Crystal  Space group  System  Method  Remark  Result  expt.
wurtzite InAs  P63mc  -  GGA-PBE  -  lowest q = 0 optical phonon frequency ν_opt (minus sign if imaginary) 39.54 cm^-1  -
Nb4WC2N3  P-6m2  -  MACE-MPA-0 (machine-learned potential)  -  lowest q = 0 optical phonon frequency ν_opt (minus sign if imaginary) 71.16 cm^-1  -
wurtzite GaP  -  -  GGA-PBEsol  -  lowest q = 0 optical phonon frequency ν_opt (minus sign if imaginary) 73.40 cm^-1  -
ordered InCl0.5Br0.5  P4/mmm  -  GGA-PBE  -  lowest q = 0 optical phonon frequency ν_opt (minus sign if imaginary) -36.65 cm^-1  -
ZnSiN2  P3m1  -  GGA-PBEsol  -  lowest q = 0 optical phonon frequency ν_opt (minus sign if imaginary) 162.0 cm^-1  -
TiWN  P3m1  -  SevenNet-0 (machine-learned potential)  -  lowest q = 0 optical phonon frequency ν_opt (minus sign if imaginary) 167.1 cm^-1  -
LaCo3B4O12  R32  -  SevenNet-0 (machine-learned potential)  -  lowest q = 0 optical phonon frequency ν_opt (minus sign if imaginary) 11.76 cm^-1  -
Sr3ZrSn2O9  P-3m1  -  GGA-PBE  -  lowest q = 0 optical phonon frequency ν_opt (minus sign if imaginary) -123.5 cm^-1  -
ordered Ga0.5Al0.5As  P3m1  -  GGA-PBEsol  -  lowest q = 0 optical phonon frequency ν_opt (minus sign if imaginary) 60.11 cm^-1  -
GeSiC2  P3m1  -  GGA-PBEsol  -  lowest q = 0 optical phonon frequency ν_opt (minus sign if imaginary) 201.8 cm^-1; average electronic part of the relative permittivity 7.578; mean long-wavelength refractive index 2.753; double refraction (n_e − n_o) 0.081  -
AlNbC2  P-6  -  PET-OMat-S (machine-learned potential)  -  lowest q = 0 optical phonon frequency ν_opt (minus sign if imaginary) 25.42 cm^-1  -
Cd2ZnN2  I4/mmm  -  PET-MAD-S 1.6 (machine-learned potential)  -  lowest q = 0 optical phonon frequency ν_opt (minus sign if imaginary) 78.17 cm^-1  -
Cu2NiBi  Fm-3m  -  r2SCAN+rVV10  -  lowest q = 0 optical phonon frequency ν_opt (minus sign if imaginary) 80.09 cm^-1  -
NbSe2  -  two-dimensional (2D) nanosheet, biaxial strain ε_∥ = -1.2%  r²SCAN  -  lowest q = 0 optical phonon frequency ν_opt (minus sign if imaginary) 132.0 cm^-1  -
LuFeAl2O6  R32  -  SevenNet-0 (machine-learned potential)  not the ground state  lowest q = 0 optical phonon frequency ν_opt (minus sign if imaginary) -239.1 cm^-1  -
alpha-quartz SiO2  P3_121  -1.2% (0001) biaxial strain  GGA-PBEsol  -  lowest q = 0 optical phonon frequency ν_opt (minus sign if imaginary) 124.8 cm^-1; average electronic part of the relative permittivity 2.513; mean long-wavelength refractive index 1.585; double refraction (n_e − n_o) 0.015  unstrained SiO2 (quartz, P3121): refractive index 1.553 (at 589.3 nm, 293 K), size of the birefringence 0.009 (approximate value); unstrained SiO2 (α-quartz, P3121): electronic permittivity 2.4
ZrTaSi2  Pmc2_1  -  PET-OMat-S (machine-learned potential)  -  lowest q = 0 optical phonon frequency ν_opt (minus sign if imaginary) 88.50 cm^-1  -
ZrS2  -  two-dimensional (2D) nanosheet  GGA-PBE  -  lowest q = 0 optical phonon frequency ν_opt (minus sign if imaginary) 144.7 cm^-1  -
SrSi2  R-3m  -  DFT-LDA  -  lowest q = 0 optical phonon frequency ν_opt (minus sign if imaginary) 96.09 cm^-1  -
InAl2P2As  P3m1  -  PET-MAD-S 1.6 (machine-learned potential)  -  lowest q = 0 optical phonon frequency ν_opt (minus sign if imaginary) 56.84 cm^-1  -
CsGeCl3  R3m  -  GGA-PBEsol  -  lowest q = 0 optical phonon frequency ν_opt (minus sign if imaginary) 43.09 cm^-1  -
ordered W0.5Mo0.5O3  Amm2  ε_[010] = +1.5%, uniaxial  GGA-PBE  -  lowest q = 0 optical phonon frequency ν_opt (minus sign if imaginary) 84.82 cm^-1; average electronic part of the relative permittivity 5.550; mean long-wavelength refractive index 2.356  -
ordered LiCl0.5I0.5  R-3m  -  DFT-LDA  -  lowest q = 0 optical phonon frequency ν_opt (minus sign if imaginary) 79.28 cm^-1; average electronic part of the relative permittivity 3.931  -
In2GaAlO6  P-6m2  -  r²SCAN  -  lowest q = 0 optical phonon frequency ν_opt (minus sign if imaginary) 91.55 cm^-1  -
wurtzite SiC  -  +1.2% (10-10) biaxial strain  GFN1-xTB (tight binding)  -  lowest q = 0 optical phonon frequency ν_opt (minus sign if imaginary) 235.0 cm^-1  -
KLiSnN2  P-4m2  -0.5% (100) biaxial strain  PET-OMat-S (machine-learned potential)  -  lowest q = 0 optical phonon frequency ν_opt (minus sign if imaginary) 88.22 cm^-1  -
antiferrodistortive SrTiO3  -  +1.5% (001) biaxial strain  rigid-ion Morse (force field)  doubtful: this method may have relaxed the cell to another structure than the given one  lowest q = 0 optical phonon frequency ν_opt (minus sign if imaginary) 161.9 cm^-1  -
GeSb2S4  I-4m2  -  SevenNet-0 (machine-learned potential)  -  lowest q = 0 optical phonon frequency ν_opt (minus sign if imaginary) -178.0 cm^-1  -
SnPtS3Se  P3m1  -2.4% biaxial strain in the (0001) plane  PBE+D3(BJ)  -  lowest q = 0 optical phonon frequency ν_opt (minus sign if imaginary) 25.54 cm^-1  -
rutile TiO2  P4_2/mnm  -  DFT-LDA  -  lowest q = 0 optical phonon frequency ν_opt (minus sign if imaginary) 110.4 cm^-1; average electronic part of the relative permittivity 8.026; mean long-wavelength refractive index 2.833  electronic permittivity 7 (rutile), refractive index 2.903 (rutile, at 589 nm, higher of two principal indices)
MgCd5S6  P3m1  using the MgCd5Se6 cell parameters  GGA-PBEsol  -  lowest q = 0 optical phonon frequency ν_opt (minus sign if imaginary) 29.46 cm^-1  -
AlSn  P6_3/mmc  using the GaSn cell parameters  PET-MAD-S 1.6 (machine-learned potential)  -  lowest q = 0 optical phonon frequency ν_opt (minus sign if imaginary) 87.14 cm^-1  -